Calculated properties

HSE06 hybrid DFT run on Li and P co-doped wurtzite AlN (16.7% and 16.7% of cation sites, respectively), fully relaxed, single Al32Li8P8N48 SQS, single domain (remark: not checked against measurements) finished: 33 component of the piezoelectric stress tensor e = 1.63 C m⁻², 31 component of the piezoelectric stress tensor e = -0.24 C m⁻², 15 component of the piezoelectric stress tensor e = -0.19 C m⁻², e31,f = -0.81 C m⁻²
DFT-LDA run on indium-doped wurtzite AlN (33.3% of cation sites), (0001) film, 0% biaxial strain, one Al32In16N48 SQS, single-domain (remark: not checked against measurements) finished: 33 component of the piezoelectric stress tensor e = 1.35 C m⁻², 31 component of the piezoelectric stress tensor e = -0.63 C m⁻², 15 component of the piezoelectric stress tensor e = -0.42 C m⁻², e31,f = -1.07 C m⁻²
DFT-LDA run on gadolinium-doped wurtzite GaN (4.17% of cation sites), fully relaxed, single Ga46Gd2N48 SQS, single domain (remark: not checked against measurements) finished: 33 component of the piezoelectric stress tensor e = 0.90 C m⁻², 31 component of the piezoelectric stress tensor e = -0.48 C m⁻², 15 component of the piezoelectric stress tensor e = -0.34 C m⁻², e31,f = -0.74 C m⁻²
DFT-LDA run on magnesium-doped wurtzite ZnO (8.33% of cation sites), fully relaxed, single Zn44Mg4O48 SQS, single domain (remark: not checked against measurements) finished: 33 component of the piezoelectric stress tensor e = 1.34 C m⁻², 31 component of the piezoelectric stress tensor e = -0.68 C m⁻², 15 component of the piezoelectric stress tensor e = -0.52 C m⁻², e31,f = -1.39 C m⁻²
r2SCAN+rVV10 run on yttrium-doped wurtzite AlN (16.7% of cation sites), (0001) film, +3% biaxial strain, one Al40Y8N48 SQS, single-domain (remark: not checked against measurements) finished: 33 component of the piezoelectric stress tensor e = 2.33 C m⁻², 31 component of the piezoelectric stress tensor e = -0.54 C m⁻², 15 component of the piezoelectric stress tensor e = -0.17 C m⁻², e31,f = -1.59 C m⁻²
HSE06 hybrid DFT run on polar orthorhombic Hf0.5Zr0.5O2 (space group Pca2_1) with 6.25% of the cations replaced by Sc and 6.25% by Ta, fully relaxed, one Hf14Zr14Sc2Ta2O64 special quasirandom structure (SQS), single-domain, x_1 along the long axis and x_3 along P, with P referenced to fluorite (remark: not checked against measurements) finished: 33 component of the piezoelectric stress tensor e = -1.36 C m⁻², 31 component of the piezoelectric stress tensor e = -2.14 C m⁻², 32 component of the piezoelectric stress tensor e = -1.60 C m⁻², 15 component of the piezoelectric stress tensor e = -0.36 C m⁻², 24 component of the piezoelectric stress tensor e = 0.58 C m⁻²
HSE06 hybrid DFT run on hexagonal wurtzite Zn0.67Mg0.33O with 2.08% anion-site S doping, fully relaxed, single Zn32Mg16O47S SQS, single domain (remark: not checked against measurements) finished: 33 component of the piezoelectric stress tensor e = 1.32 C m⁻², 31 component of the piezoelectric stress tensor e = -0.57 C m⁻², 15 component of the piezoelectric stress tensor e = -0.42 C m⁻², e31,f = -1.24 C m⁻²
DFT-LDA run on magnesium-doped wurtzite ZnO (50% of cation sites), (0001) film, -1% biaxial strain, one Zn24Mg24O48 SQS, single-domain (remark: not checked against measurements) finished: 33 component of the piezoelectric stress tensor e = 1.38 C m⁻², 31 component of the piezoelectric stress tensor e = -0.71 C m⁻², 15 component of the piezoelectric stress tensor e = -0.53 C m⁻², e31,f = -1.44 C m⁻²
r2SCAN meta-GGA run on wurtzite ZnO with Ca on 8.33% of the cation sites, (0001) film at +1% biaxial strain, one quasi-random Zn44Ca4O48 cell, single domain (remark: not checked against measurements) finished: 33 component of the piezoelectric stress tensor e = 1.61 C m⁻², 31 component of the piezoelectric stress tensor e = -0.56 C m⁻², 15 component of the piezoelectric stress tensor e = -0.42 C m⁻², e31,f = -1.58 C m⁻²
r2SCAN meta-GGA run on polar orthorhombic ZrO2 (space group Pca2_1) with 6.25% of the cations replaced by Gd and 6.25% by Nb, fully relaxed, one Zr28Gd2Nb2O64 special quasirandom structure (SQS), single-domain, x_1 along the long axis and x_3 along P, with P referenced to fluorite (remark: not checked against measurements) finished: 33 component of the piezoelectric stress tensor e = -1.66 C m⁻², 31 component of the piezoelectric stress tensor e = -2.28 C m⁻², 32 component of the piezoelectric stress tensor e = -2.04 C m⁻², 15 component of the piezoelectric stress tensor e = -0.34 C m⁻², 24 component of the piezoelectric stress tensor e = 0.81 C m⁻²
DFT (PBEsol) run on Mg and Si co-doped wurtzite GaN (4.17% and 4.17% of cation sites, respectively), fully relaxed, single Ga44Mg2Si2N48 SQS, single domain (remark: not checked against measurements) finished: 33 component of the piezoelectric stress tensor e = 0.78 C m⁻², 31 component of the piezoelectric stress tensor e = -0.44 C m⁻², 15 component of the piezoelectric stress tensor e = -0.30 C m⁻², e31,f = -0.63 C m⁻²
DFT-LDA run on polar orthorhombic (Pca21) HfO2 with Gd on 12.5% of the cation sites and compensating vacancies on 3.12% of the O sites, (001) film at 0% biaxial strain, one quasi-random Hf28Gd4O62 cell, single domain, axis 1 the long one and 3 along the polarization as counted from fluorite (remark: not checked against measurements) finished: 33 component of the piezoelectric stress tensor e = -0.94 C m⁻², 31 component of the piezoelectric stress tensor e = -0.05 C m⁻², 32 component of the piezoelectric stress tensor e = -1.00 C m⁻², 15 component of the piezoelectric stress tensor e = 0.29 C m⁻², 24 component of the piezoelectric stress tensor e = 0.74 C m⁻²
r2SCAN meta-GGA run on dysprosium-doped wurtzite AlN (33.3% of cation sites), fully relaxed, single Al32Dy16N48 SQS, single domain (remark: not checked against measurements) finished: 33 component of the piezoelectric stress tensor e = 1.89 C m⁻², 31 component of the piezoelectric stress tensor e = -0.74 C m⁻², 15 component of the piezoelectric stress tensor e = -0.39 C m⁻², e31,f = -1.71 C m⁻²
HSE06 hybrid DFT run on polar orthorhombic HfO2 (space group 29) with cation-site Al at 6.25% and compensating O vacancies on 1.56% of the O sublattice, fully relaxed, one Hf30Al2O63 special quasirandom structure (SQS), single-domain, x_1 along the long axis and x_3 along P, with P referenced to fluorite (remark: not checked against measurements) finished: 33 component of the piezoelectric stress tensor e = -1.20 C m⁻², 31 component of the piezoelectric stress tensor e = -1.93 C m⁻², 32 component of the piezoelectric stress tensor e = -1.39 C m⁻², 15 component of the piezoelectric stress tensor e = -0.34 C m⁻², 24 component of the piezoelectric stress tensor e = 0.76 C m⁻²
HSE06 hybrid DFT run on wurtzite Al0.83Sc0.17N with Lu on 4.17% of the cation sites, stress-free, one quasi-random Al38Sc8Lu2N48 cell, single domain (remark: not checked against measurements) finished: 33 component of the piezoelectric stress tensor e = 1.99 C m⁻², 31 component of the piezoelectric stress tensor e = -0.68 C m⁻², 15 component of the piezoelectric stress tensor e = -0.30 C m⁻², e31,f = -1.62 C m⁻²
DFT-LDA run on polar orthorhombic (Pca21) HfO2 with V on 12.5% of the cation sites and compensating vacancies on 3.12% of the cation sites, stress-free, one quasi-random Hf27V4O64 cell, single domain, axis 1 the long one and 3 along the polarization as counted from fluorite (remark: not checked against measurements) finished: 33 component of the piezoelectric stress tensor e = -1.70 C m⁻², 31 component of the piezoelectric stress tensor e = -2.15 C m⁻², 32 component of the piezoelectric stress tensor e = -1.66 C m⁻², 15 component of the piezoelectric stress tensor e = -0.37 C m⁻², 24 component of the piezoelectric stress tensor e = 0.76 C m⁻²
DFT-LDA run on boron-doped wurtzite AlN (8.33% of cation sites), (0001) film, 0% biaxial strain, one Al44B4N48 SQS, single-domain (remark: not checked against measurements) finished: 33 component of the piezoelectric stress tensor e = 1.58 C m⁻², 31 component of the piezoelectric stress tensor e = -0.63 C m⁻², 15 component of the piezoelectric stress tensor e = -0.31 C m⁻², e31,f = -1.12 C m⁻²
DFT (PBEsol) run on yttrium- and scandium-doped Pca2_1 Hf0.5Zr0.5O2 with the two dopants on 6.25% and 6.25% of the cation sites respectively and 3.12% of the O sites vacant for charge compensation, fully relaxed, one Hf14Zr14Y2Sc2O62 special quasirandom structure (SQS), single-domain, x_1 along the long axis and x_3 along P, with P referenced to fluorite (remark: not checked against measurements; the polar phase is strongly distorted; functionals disagree widely) finished: 33 component of the piezoelectric stress tensor e = 1.09 C m⁻²
DFT (PBEsol) run on yttrium-doped wurtzite AlN (33.3% of cation sites), (0001) film, -3% biaxial strain, one Al32Y16N48 SQS, single-domain (remark: not checked against measurements) finished: 33 component of the piezoelectric stress tensor e = 1.41 C m⁻², 31 component of the piezoelectric stress tensor e = -0.93 C m⁻², 15 component of the piezoelectric stress tensor e = -0.77 C m⁻², e31,f = -1.63 C m⁻²
DFT (PBEsol) run on polar orthorhombic (Pca21) HfO2 with La on 6.25% of the cation sites and Ta on 6.25% of the cation sites, (001) film at +2% biaxial strain, one quasi-random Hf28La2Ta2O64 cell, single domain, axis 1 the long one and 3 along the polarization as counted from fluorite (remark: not checked against measurements) finished: 33 component of the piezoelectric stress tensor e = -2.24 C m⁻², 31 component of the piezoelectric stress tensor e = -3.51 C m⁻², 32 component of the piezoelectric stress tensor e = -2.01 C m⁻², 15 component of the piezoelectric stress tensor e = -0.65 C m⁻², 24 component of the piezoelectric stress tensor e = 0.40 C m⁻²
r2SCAN+rVV10 run on polar orthorhombic (Pca21) HfO2 with uncompensated vacancies on 3.12% of the O sites, stress-free, Hf32O62 cell, single domain, axis 1 the long one and 3 along the polarization as counted from fluorite (remark: not checked against measurements) finished: 33 component of the piezoelectric stress tensor e = -1.65 C m⁻², 31 component of the piezoelectric stress tensor e = -1.42 C m⁻², 32 component of the piezoelectric stress tensor e = -1.42 C m⁻², 15 component of the piezoelectric stress tensor e = -0.19 C m⁻², 24 component of the piezoelectric stress tensor e = 0.65 C m⁻²
r2SCAN+rVV10 run on Sr and Sn co-doped wurtzite AlN (12.5% and 12.5% of cation sites, respectively), fully relaxed, single Al36Sr6Sn6N48 SQS, single domain (remark: not checked against measurements) finished: 33 component of the piezoelectric stress tensor e = 1.11 C m⁻², 31 component of the piezoelectric stress tensor e = -0.52 C m⁻², 15 component of the piezoelectric stress tensor e = -0.37 C m⁻², e31,f = -0.90 C m⁻²
HSE06 hybrid DFT run on Ca and Zr co-doped wurtzite GaN (16.7% and 16.7% of cation sites, respectively), fully relaxed, single Ga32Ca8Zr8N48 SQS, single domain (remark: not checked against measurements) finished: 33 component of the piezoelectric stress tensor e = 1.34 C m⁻², 31 component of the piezoelectric stress tensor e = -0.60 C m⁻², 15 component of the piezoelectric stress tensor e = -0.28 C m⁻², e31,f = -1.27 C m⁻²
DFT (PBEsol) run on Ce-doped polar orthorhombic (Pca2_1) HfO2 with Ce on 12.5% of cation sites, the dopants filling adjacent cation planes normal to the polar phase's c axis in turn, zero external stress, Hf28Ce4O64 periodic cell, one domain, index 1 for the long axis and 3 for the polar axis, pointing along P relative to fluorite (remark: not checked against measurements) finished: 33 component of the piezoelectric stress tensor e = -1.44 C m⁻², 31 component of the piezoelectric stress tensor e = -1.37 C m⁻², 32 component of the piezoelectric stress tensor e = -1.49 C m⁻², 15 component of the piezoelectric stress tensor e = -0.12 C m⁻², 24 component of the piezoelectric stress tensor e = 0.64 C m⁻²
DFT-LDA run on wurtzite AlN with Sr on 25% of the cation sites and Ti on 25% of the cation sites, stress-free, one quasi-random Al24Sr12Ti12N48 cell, single domain (remark: not checked against measurements) finished: 33 component of the piezoelectric stress tensor e = 1.96 C m⁻², 31 component of the piezoelectric stress tensor e = -0.28 C m⁻², 15 component of the piezoelectric stress tensor e = -0.31 C m⁻², e31,f = -1.36 C m⁻²
DFT-LDA run on Mg/O co-substituted wurtzite AlN (2.08% of cation sites Mg, 2.08% of anion sites O), fully relaxed, single Al47MgN47O SQS, single domain (remark: not checked against measurements) finished: 33 component of the piezoelectric stress tensor e = 1.67 C m⁻², 31 component of the piezoelectric stress tensor e = -0.67 C m⁻², 15 component of the piezoelectric stress tensor e = -0.37 C m⁻², e31,f = -1.19 C m⁻²
r2SCAN+rVV10 run on polar orthorhombic ZrO2 (space group 29) with cation-site Ba at 3.12% and compensating O vacancies on 1.56% of the O sublattice, biaxially strained (-3%) (111) film, one Zr31BaO63 special quasi-random supercell, monodomain state, direction 1 the long axis and direction 3 the polar axis, with P measured from fluorite (remark: not checked against measurements) finished: 33 component of the piezoelectric stress tensor e = -2.89 C m⁻², 31 component of the piezoelectric stress tensor e = -1.28 C m⁻², 32 component of the piezoelectric stress tensor e = -2.57 C m⁻², 15 component of the piezoelectric stress tensor e = -0.15 C m⁻², 24 component of the piezoelectric stress tensor e = 0.71 C m⁻²
r2SCAN+rVV10 run on polar orthorhombic ZrO2 (space group 29) with cation-site Er at 18.8% and compensating O vacancies on 4.69% of the O sublattice, fully relaxed, one Zr26Er6O61 special quasirandom structure (SQS), single-domain, x_1 along the long axis and x_3 along P, with P referenced to fluorite (remark: not checked against measurements; the polar phase is strongly distorted; a more distorted form of the stress-free polar phase is lower) finished: 33 component of the piezoelectric stress tensor e = 0.05 C m⁻², 31 component of the piezoelectric stress tensor e = 1.44 C m⁻², 32 component of the piezoelectric stress tensor e = -0.16 C m⁻², 15 component of the piezoelectric stress tensor e = 0.28 C m⁻², 24 component of the piezoelectric stress tensor e = 0.87 C m⁻²
HSE06 hybrid DFT run on polar orthorhombic (Pca2_1) Hf0.5Zr0.5O2, Al on 6.25% of cation sites, compensating O vacancies on 1.56% of O sites, uncompensated O vacancies on 1.56% of O sites, fully relaxed, one Hf15Zr15Al2O62 special quasirandom structure (SQS), single-domain, x_1 along the long axis and x_3 along P, with P referenced to fluorite (remark: not checked against measurements) finished: 33 component of the piezoelectric stress tensor e = -1.22 C m⁻², 31 component of the piezoelectric stress tensor e = -1.83 C m⁻², 32 component of the piezoelectric stress tensor e = -1.35 C m⁻², 15 component of the piezoelectric stress tensor e = -0.39 C m⁻², 24 component of the piezoelectric stress tensor e = 0.78 C m⁻²
r2SCAN meta-GGA run on magnesium-doped wurtzite ZnO (16.7% of cation sites), (0001) film, +2% biaxial strain, one Zn40Mg8O48 SQS, single-domain (remark: not checked against measurements) finished: 33 component of the piezoelectric stress tensor e = 1.68 C m⁻², 31 component of the piezoelectric stress tensor e = -0.50 C m⁻², 15 component of the piezoelectric stress tensor e = -0.40 C m⁻², e31,f = -1.55 C m⁻²
HSE06 hybrid DFT run on polar orthorhombic (Pca2_1) HfO2, Al on 6.25% of cation sites, compensating O vacancies on 1.56% of O sites, uncompensated O vacancies on 3.12% of O sites, fully relaxed, one Hf30Al2O61 special quasirandom structure (SQS), single-domain, x_1 along the long axis and x_3 along P, with P referenced to fluorite (remark: not checked against measurements) finished: 33 component of the piezoelectric stress tensor e = -1.05 C m⁻², 31 component of the piezoelectric stress tensor e = -1.28 C m⁻², 32 component of the piezoelectric stress tensor e = -1.00 C m⁻², 15 component of the piezoelectric stress tensor e = -0.20 C m⁻², 24 component of the piezoelectric stress tensor e = 0.78 C m⁻²
HSE06 hybrid DFT run on Ca and Sn co-doped wurtzite GaN (16.7% and 16.7% of cation sites, respectively), fully relaxed, single Ga32Ca8Sn8N48 SQS, single domain (remark: not checked against measurements) finished: 33 component of the piezoelectric stress tensor e = 1.02 C m⁻², 31 component of the piezoelectric stress tensor e = -0.48 C m⁻², 15 component of the piezoelectric stress tensor e = -0.32 C m⁻², e31,f = -0.86 C m⁻²